Calculated properties

## monoclinic Sr$_2$CaSnTe$_2$Se$_2$ (P2/m)
LDA (VWN) results
remark: doubtful: it includes the strain energy of another functional's geometry
energy of mixing from Sr2CaSnTe4 and Sr2CaSnSe4 in the P2/m structure: 47.41 meV/atom